First-principles data

| Compound | Symmetry | Method | Remark | Mixing energy relative to Cu2HgGeS4 and Cu2HgGeTe4 in the I-42m structure [meV per atom] |
|---|---|---|---|---|
| Cu2HgGeTeS3 | Cm | HSE06 hybrid DFT | doubtful: it includes the strain energy of another functional's geometry | 28.37 |
| Cu2HgGeTe2S2 | Fmm2 | DFT (PBEsol) | - | 45.49 |